DFT results

Calculations on AgSeS2O8 in C2/m with r2SCAN+rVV10 yield a first-neighbor distance r(S–O) of 1.44 angstrom, a first-neighbor distance r(Se–O) of 2.06 angstrom and a first-neighbor distance r(Ag–O) of 2.49 angstrom.